Calculated properties

DFT-PBEsol gives IrCuAl2 [#67] (biaxially strained by +2.4% in the (010) plane) an atomic volume of 14 Å3/atom. DFT-PBEsol predicts that PbGe4Se3Te2 [R3m] (+1.2% biaxial strain in the (0001) plane) has an atomic volume of 25 Å3/atom.